Simulation summary

crystal & symmetry & case & functional & remark & result \\
\hline
sapphire (aluminum(III) oxide) & - & Tc substitutional on Al ($\mathrm{Tc_{Al}}$), net spin 2 μB at charge 0 and 1 μB at charge -1 & DD-r²SCAN & such values missed their lab check & 0 K emission peak width (FWHM) for capture of a CBM electron by the 0 charge state 0.74 eV; emission FWHM at 0 K for hole capture in charge state -1 0.74 eV \\
m-zirconium(IV) oxide & - & Sb substitutional on Zr ($\mathrm{Sb_{Zr}}$), net spin 1 μB at charge 0 and 0 μB at charge -1 & HISS & one charge is never the lowest (negative U); the host also self-traps holes; such values missed their lab check & emission FWHM at 0 K for hole capture in charge state -1 0.55 eV \\
rutile titanium(IV) oxide & P4$_{2}$/mnm & Fe substitutional on Ti ($\mathrm{Fe_{Ti}}$), net spin 4 μB at charge +2 and 3 μB at charge +1 & HISS & one charge is never the lowest (negative U); the spin is unsure; a lower electronic state was found; depends on the cell's size; such values missed their lab check & 0 K emission peak width (FWHM) for capture of a CBM electron by the +2 charge state 0.54 eV \\
wurtzite aluminium nitride & P6$_{3}$mc & vacancy–Ge defect pair ($\mathrm{Vac_{N}}$–$\mathrm{Ge_{Al}}$), net spin 0 μB at charge -2 and 1 μB at charge -3 & hybrid DFT (HSE06) & such values missed their lab check & emission FWHM at 0 K for hole capture in charge state -3 0.45 eV \\
monoclinic hafnium(IV) oxide & - & vacancy–Sc defect pair ($\mathrm{Vac_{O}}$–$\mathrm{Sc_{Hf}}$), on the O site with 4 Hf neighbours at a mean 2.20 Å, net spin 1 μB at charge 0 and 0 μB at charge -1, in a metastable form at charge 0 & DFT (r2SCAN) & the host also self-traps holes; such values missed their lab check & emission FWHM at 0 K for hole capture in charge state -1 0.48 eV \\
diamond cubic Si & Fd-3m & Pt on Si's site next to Sb on Si's site, net spin 0 μB at charge +1 and 1 μB at charge 0 & hybrid DFT (HSE06) & such values missed their lab check & 0 K emission peak width (FWHM) for capture of a CBM electron by the +1 charge state 0.11 eV; emission FWHM at 0 K for hole capture in charge state 0 0.11 eV \\
β-trisilicon tetranitride & P6$_{3}$/m & O–O defect pair ($\mathrm{O_{i}}$–$\mathrm{O_{i}}$), net spin 0 μB at charge 0 and 1 μB at charge -1, in a metastable form at charge -1 & HISS & a lower electronic state was found; such values missed their lab check & 0 K emission peak width (FWHM) for capture of a CBM electron by the 0 charge state 0.60 eV; emission FWHM at 0 K for hole capture in charge state -1 0.63 eV \\
rutile germanium(IV) oxide & - & Cu substitutional on Ge ($\mathrm{Cu_{Ge}}$), net spin 2 μB at charge -1 and 1 μB at charge -2 & DFT (r2SCAN) & such values missed their lab check & emission FWHM at 0 K for hole capture in charge state -2 0.55 eV \\
zinc-blende SiGe & - & vacancy–P defect pair ($\mathrm{Vac_{Si}}$–$\mathrm{P_{Si}}$), an ordered alloy, net spin 1 μB at charge 0 and 2 μB at charge -1 & DD-r²SCAN & the spin is unsure; the same atoms are lower as another defect; such values missed their lab check & 0 K emission peak width (FWHM) for capture of a CBM electron by the 0 charge state 0.09 eV; emission FWHM at 0 K for hole capture in charge state -1 0.07 eV \\
alpha-quartz silicon(IV) oxide & P3$_{2}$21 & Li–N defect pair ($\mathrm{Li_{i}}$–$\mathrm{N_{O}}$), net spin 1 μB at charge -1 and 0 μB at charge -2, in a metastable form at charge -2 & HISS & one charge is never the lowest (negative U); a lower electronic state was found; the pair isn't bound at some charges; such values missed their lab check & emission FWHM at 0 K for hole capture in charge state -2 0.76 eV \\
hafnium zirconate & Pc & Fe substitutional on Hf ($\mathrm{Fe_{Hf}}$), net spin 6 μB at charge 0 and 5 μB at charge -1 & HISS & the same atoms are lower as another defect; the spin is unsure; such values missed their lab check & 0 K emission peak width (FWHM) for capture of a CBM electron by the 0 charge state 0.57 eV \\
B1 magnesium monoxide & - & Os substitutional on Mg ($\mathrm{Os_{Mg}}$), net spin 1 μB at charge +1 and 0 μB at charge 0 & DD-r²SCAN & such values missed their lab check & 0 K emission peak width (FWHM) for capture of a CBM electron by the +1 charge state 0.76 eV \\